## triclinic Bi6As2SbS11 (space group P1), far pair
DFT (PBEsol) results
d_min(Sb–Sb): 5.296 Å

## triclinic La3Ni3Au3Sn5Sb (space group P1), close pair
r2SCAN meta-GGA results
d_min(Sb–Sb): 4.287 Å

## trigonal In9Ga3SbSe11 (space group P3), far pair
r2SCAN+D3(BJ) results
d_min(Sb–Sb): 6.216 Å

## triclinic Ta6SbAs8P3 (space group P1), close pair
r2SCAN meta-GGA results
d_min(Sb–Sb): 3.067 Å

## Cr15Sb (space group I41/amd), far pair
r2SCAN meta-GGA results
d_min(Sb–Sb): 5.106 Å